{"formula": "the Σ7 (21-30)[0001] symmetric tilt grain boundary in hcp Os", "xc": "r²SCAN", "minimum Os–Os separation [Å]": 2.46}